Simulation summary

AFQMC run on monoclinic MgCdZnS3 (space group Cm) finished: E_coh per atom = 3.352 eV atom⁻¹
PET-OMat-S (machine-learned potential) run on trigonal RbSnP (space group P3m1) finished: C44 = 11.60 GPa, Hill-averaged Poisson ratio = 0.260, v_L (polycrystal) = 3.389 km s⁻¹, polycrystalline shear wave velocity = 1.931 km s⁻¹, elastic-constant Debye temperature T_D = 200.0 K